- BaPbSn2O6 (P4/mmm), -1.6% biaxial strain in the (001) plane: DFT-PBE atomic volume 14.1 Å³ per atom
- ScTaO4 (P-4m2), at 7.5 GPa: DFT (LDA) calculated E_gap 2.48 eV
- GeSnO4 (Cmmm, no. 65): hybrid DFT (HSE06) calculated E_gap 2.83 eV
- LaCu2Si2 (I4/mmm, no. 139): DFT-PBE electronic DOS in a window of about ±0.2 eV centered on the Fermi energy 0.287 states/eV per atom
- A-type Pr2O3 (P-3m1), -3% uniaxial strain along [1-100]: SevenNet-l3i5 (machine-learned potential) energy difference ΔE with respect to the unstrained lattice 3.600 meV per atom, σ (uniaxial, tension positive) -2.569 GPa
- W3Mo5 (Cmm2, no. 35), [100] axis strained uniaxially by +3.6%: TPSS calculated E_gap 0.00 eV
- TiNi15Al4 (P4/mmm), +1.5% biaxial strain in the (110) plane: EAM (force field) energy difference ΔE with respect to the unstrained lattice 3.387 meV per atom, avg. in-plane stress (+ = tension) 2.865 GPa
- ScAlN2 (R-3m): DFT-PBE calculated E_gap 0.80 eV